First-principles data

compound, symmetry, case, theory, remark, ionization potential [eV]
ReMoTaS6, -, freestanding sheet, r2SCAN meta-GGA, -, 5.72
beta-SrCN2, No. 166, "(11-20) slab, d_slab = 3.9 Å", SG4, -, 4.72
VK3O4, No. 121, "(100) slab, d_slab = 11.1 Å", DFT (PBEsol), -, 4.64
ordered GaTe0.5Se0.5, -, "neutral selenium vacancy in a sheet, calculated in a cell of 32 atoms", DFT (PBEsol), -, 5.33
Cd3Mg2S3Se2, No. 44, "(100) slab, d_slab = 4.2 Å", SG4, -, 5.70
ErSeI, No. 59, "freestanding sheet, 2L", HSE06+D3(BJ), not the ground state, 6.84
K4BeP2, R-3m, "(11-20) surface, 5.5 Å film", r2SCAN+D3(BJ)-ATM, -, 1.81
AuKTe2, No. 127, "(100) slab, d_slab = 16.1 Å", DFT (PBEsol), -, 4.97
Rb2CdFCl3, Immm, "(100) surface, 11.1 Å film", DFT (PBEsol), -, 5.99
RbZnP, P-6m2, "(11-20) surface, 8.1 Å film", DFT-LDA, -, 3.44
ordered MgS0.5Se0.5, No. 59, "(010) slab, d_slab = 21.3 Å", HSE06 hybrid DFT, -, 5.51
ordered In0.8Al0.2N, No. 8, "(010) slab, d_slab = 6.9 Å", HISS, -, 6.12
β-NaFeO2-type SnMgN2, -, "(100) slab, d_slab = 8.9 Å", HISS, -, 5.70
Ag2S3, No. 43, "(100) slab, d_slab = 12.0 Å", PBEsol+D3, -, 5.32
Zn2CdS3, No. 157, "(10-10) slab, d_slab = 17.5 Å", HSE06 hybrid DFT, -, 6.58
PbHfO3, R-3, "(11-20) surface, 5.6 Å film", vdW-DF2, -, 5.92